Compound, Space group, Case, Theory, Remark, Result
near-interface O vacancy with incorporated NH in model 2 of the a-SiO₂/a-InGaZnO₄ stack, -, "in the amorphous InGaZnO₄, 1.2 Å away from interface 1", DFT-r2SCAN, one site in one model; not checked against measurements, "free-radical NH binding energy (positive for binding), total charge +1 unchanged 3.84 eV; free-radical NH binding energy (positive for binding), total charge 0 unchanged 5.37 eV"
SiH₂Cl₂ on an otherwise clean Ti(0001) surface, -, "coverage 0.84 per nm², reacted: split into SiH (on Ti), H (on Ti) and 2 × Cl (on Ti), 1 Si-H and 2 Si-Cl bonds opened", rev-vdW-DF2, the program warned about an electronic state, shortest bond length between an Si atom of the adsorbate and an Ti atom of the surface 2.51 Å
amorphous SiO₂ with 4.1 OH per 100 Å² of surface, -, "reaction O-H* + MoO2Br2 → O-MoO2Br* + HBr, 1.45 nm² supercell", HSE06-D3(BJ)//r2SCAN+rVV10, not checked against measurements; one patch of a glass that a learned potential made; the slab has a lower form, "ΔE_rxn (separated reactants → adsorbed products) -0.28 eV; reaction energy to the fully separated products, referenced to the separated reactants 0.12 eV; by-product desorption energy 0.40 eV"
"O-terminated TiN(111) (1 ML of O on the sites of the next N layer, with H on one third of the O atoms)", -, "N atom (in C6H20N3Sn, which has no bond to the surface; bonded to 2 C and Sn) of reacted Sn(NMe2)4 (split into C6H20N3Sn (with H2 from the slab, with no bond to the surface) and C2H7N (with H from the slab, with no bond to the surface)), θ = 1.08 nm⁻²", r2SCAN ΔSCF on r2SCAN+rVV10 geometries, not checked against measurements; an idealized termination; other products may be lower, "initial-state N 1s binding-energy shift vs. N bound to 2 C and Sn in Sn(NMe2)4(g), with the adsorbate-free surface's work function added -0.53 eV"
"HfO₂:(Lu,Nb) in the polar Pca2₁ phase, on 6.25% and 6.25% of cation sites respectively", -, "stress-free, one Hf₂₈Lu₂Nb₂O₆₄ SQS, monodomain, 1 = long axis, 3 = polarization direction with fluorite as the nonpolar reference", DFT-PBEsol, not checked against measurements, piezoelectric coefficient e33 -1.33 C/m2; piezoelectric coefficient e31 -1.66 C/m2; piezoelectric coefficient e32 -1.44 C/m2; piezoelectric coefficient e15 -0.24 C/m2; piezoelectric coefficient e24 0.73 C/m2
bare (0001)-oriented ruthenium surface, -, "C atom (bonded to 2 H, N and C; one of 2 alike) of intact adsorbed trimethyl(pyrrolidino)silane, θ = 0.99 nm⁻²", RPBE ΔSCF on r2SCAN+rVV10 geometries, "its lab check passed, but had no case like this", "binding energy of the C 1s photoemission line (zero at the Fermi level, calibrated using one measured line) 285.53 eV"
amorphous HfF4, -, "top Hf atom (originally bonded to 6 F) carrying 2 NH3, 1.39 nm² cell", r2SCAN+rVV10, one site of one small amorphous model, net Bader charge on the Hf atom 2.84 e; overall QTAIM (Bader) charge of the ligands 0.29 e; outward relaxation of the Hf atom -0.05 Å; length of the shortest bond between Hf and a surface atom 2.05 Å; number of bonds anchoring the hafnium atom to the surface that remain 4
Ir(111) slab with a p(2×2) array of O adatoms in threefold fcc positions (¼ monolayer), -, "surface Ir atom (bonded to 9 Ir, and to F of the adsorbate; 1.2 Å below the adsorbate-free surface's top heavy atom; one of 2 alike) beside reacted SF4 (split into F2OS (with O from the slab, on Ir) and 2 × F (on Ir)), θ = 0.98 nm⁻²", PBEsol ΔSCF on r2SCAN+rVV10 geometries, "its lab check passed, but had no case like this; other products may be lower", "binding energy of the Ir 4f7/2 photoemission line (zero at the Fermi level, calibrated using one measured line) 60.84 eV; ΔEB(Ir 4f7/2) relative to the substrate line 0.04 eV"
"Y–Ba pair (neutral atoms, isolated)", -, "most stable electronic state found, E = 0 for the dissociated atoms", scalar-relativistic LDA, not checked against measurements, E_int at R = 0.8 Å 623.5 eV; E_int at R = 0.9 Å 401.8 eV; E_int at R = 1 Å 269.3 eV; E_int at R = 1.1 Å 184.1 eV; E_int at R = 1.2 Å 126.7 eV; E_int at R = 1.3 Å 88.03 eV
bare Pt(111), -, "reaction [C5H14NSi]* + MoO2Cl2 → Cl* + [C5H14NSi]MoO2Cl* at a full inhibitor layer of (dimethylamino)trimethylsilane (bound by SiMe3(NMe2) → SiC5H14N* + ½ H2; 1.8 per nm²), 1.67 nm² cell, gas at 10 Pa", transition-state theory on rev-vdW-DF2//r2SCAN+rVV10, "not checked against measurements; from a constrained structure, not a true saddle; the top may be a constrained point on the way into the layer; with estimated vibrations", log10 of the rate constant from the adsorbed state in s⁻¹ at 400 °C 9.1
Rh₂YSi, #194, r2SCAN-relaxed structure, LAK, -, ballistic conductance per unit area across the (0001) plane 0.467 ×10¹⁵ S/m²; ballistic conductance per unit area across the (10-10) plane 0.156 ×10¹⁵ S/m²; ballistic conductance per unit area across the (11-20) plane 0.157 ×10¹⁵ S/m²; ballistic conductance per unit area across the (10-11) plane 0.212 ×10¹⁵ S/m²
"HfO₂:Gd (Pca2₁, 6.25% cation-site substitution, 1.56% of O sites vacant for charge balance)", -, "(001) film, -3% biaxial strain, Hf₃₀Gd₂O₆₃ SQS cell, single domain, axis 1 = long axis, axis 3 ∥ P (fluorite reference)", DFT-PBEsol, not checked against measurements, elastic stiffness C11 448 GPa; elastic stiffness C22 379 GPa; elastic stiffness C33 419 GPa; elastic stiffness C23 153 GPa; elastic stiffness C13 151 GPa; elastic stiffness C12 209 GPa
an N vacancy near the interface of SiO2 on the polar faces of GaN, -, "1.3 Å into the GaN from interface 1, the Ga face, (0001), of GaN against SiO2", HISS, one site in one model; the defect moves or rebonds away from this site; includes a wider rearrangement of the stack; the same calculation in HSE06 missed its lab check, thermodynamic charge transition level ε(+1/0) referenced to the GaN valence band maximum 3.21 eV; thermodynamic charge transition level ε(0/-1) referenced to the GaN valence band maximum 3.55 eV
polar Pca2₁ phase of HfO₂ with 12.5 cat.% Ti, -, "(111) film, +2% biaxial strain, Hf₂₈Ti₄O₆₄ SQS cell, single domain, axis 1 = long axis, axis 3 ∥ P (fluorite reference)", DFT-r2SCAN, not checked against measurements, elastic stiffness C44 82 GPa; elastic stiffness C55 6 GPa; elastic stiffness C66 91 GPa
single W-for-Ni substitution 0.5 Å under the mixed Ni–Si termination of NiSi(111), -, axes chosen so that b < a < c, BEEF-vdW on rescaled rev-vdW-DF2 geometries, the same calculation in rev-vdW-DF2 missed its lab check on pure metals, substitution energy of W for Ni relative to solid W and ferromagnetic bulk Ni 2.21 eV; segregation energy relative to the equivalent site 4.0 Å below the surface (negative if this site is favored) 0.41 eV
the second transition state in the aqueous cleavage of the Si-N bond of Si(OH)3-NH2 (a cluster model of silicon nitride) by HF with HCl, -, "3 further explicit waters, etchant at 1 mol/L, its parts already together, associative path; at this point: Si-N breaks", ωB97M-V/SMD//B3LYP-D4, -, Wiberg bond index of the Si–N bond to the leaving group 0.08; intrinsic atomic orbital partial charge on the central silicon atom 1.99 e; intrinsic atomic orbital (IAO) charge of the departing nitrogen -0.87 e
the aqueous reaction H2O + Ga(OH)2(AsH2)(H2O) → AsH3 + Ga(OH)3(H2O), -, "undissociated molecules at 1 mol/L in pure water, no explicit solvent", ωB97M-V/SMD//B3LYP-D4, checked against only a few measurements, ΔG of reaction (25 °C) -3.9 kJ/mol; ΔE_rxn (electronic) 14.1 kJ/mol
CH₃C/Mo(321), -, -, optB88-vdW//rev-vdW-DF2, the same calculation in rev-vdW-DF2 missed its lab check, "formation energy (reference species: CH₄(g), H₂(g)) 0.95 eV"
SiC, #186, "substitutional B on the C site at the C-core 30° Shockley partial in the basal plane, 4H polytype, Burgers vector 1/3⟨1-100⟩, line along ⟨11-20⟩, glide plane (0001), core structure: glide set, with its core atoms paired along the line, one defect per 12.3 Å of line", DFT-r2SCAN, -, "distance between boron and its closest atom in the bulk, charge -1 1.91 Å; Lowdin charge of B, bulk defect in charge state -1 -1.15 e"
Nb(110) whose terrace holds 4.9 Cl atoms per nm², -, "etch step *NbO + *Cl → NbOCl(g) (the Nb is an adatom, and takes Cl from the terrace), 1.23 nm² surface cell", rev-vdW-DF2//r2SCAN+rVV10, not checked against measurements; the open-shell product is less sure, E_des of the gaseous product 5.46 eV
B3 AlP, -, "boron interstitial, under the most favourable growth conditions for the dopant, Δμ_B = -0.13 eV relative to the elemental phase", r2SCAN with HSE06 band edges, a lower state may be missing; not checked against measurements, defect formation energy of the +2 charge state for EF at the valence band edge 2.29 eV; defect formation energy of the +1 charge state for EF at the valence band edge 2.97 eV; defect formation energy of the 0 charge state for EF at the valence band edge 4.68 eV; defect formation energy of the -1 charge state for EF at the valence band edge 6.84 eV; defect formation energy of the -2 charge state for EF at the valence band edge 9.54 eV; formation energy with the Fermi level at midgap 4.11 eV
transition state for the gas-phase ligand-exchange reaction AlH(CH₃)₂ + SiH₂Cl₂ → Al(CH₃)₂Cl + SiH₃Cl, -, on the S = 0 spin surface, ωB97X-D3(BJ), -, Al-H distance (breaking bond) 1.72 Å; Mayer bond order (MBO) of the Al–H bond being broken 0.37; Si-Cl distance (breaking bond) 2.38 Å; Mayer bond order (MBO) of the Si–Cl bond being broken 0.59; incipient Al–Cl bond distance 2.25 Å; forming-bond Al-Cl Mayer BO 0.68
W, #223, Ru impurity, PBEsol on r2SCAN geometries, the same calculation in r2SCAN missed its lab check, "Q_int (equilibrium, from the most stable site) 7.40 eV"
gas-phase dissociative ionization e⁻ + IrCp(PMe3) → IrCp⁺ + PMe3 + 2 e⁻, -, -, B2GP-PLYP-D3(BJ)//ωB97X-D3(BJ), not checked against measurements, 0 K thermochemical threshold energy 9.48 eV